Calculations on orthorhombic Pb$_{3}$Zn$_{2}$F$_{10}$ (Immm, #71) (no spin) with DFT (r2SCAN) yield a cell volume per atom of 15.0 Å3/atom.

Calculations on tetragonal KH$_{4}$Cl$_{5}$ (I4$_{1}$md, #109) (start: r²SCAN) with G0W0@r2SCAN yield a smallest direct quasiparticle gap from G0W0 on top of r2SCAN of 9.01 eV and a smallest vertical gap minus band gap by single-shot GW on r2SCAN orbitals of 0.20 eV.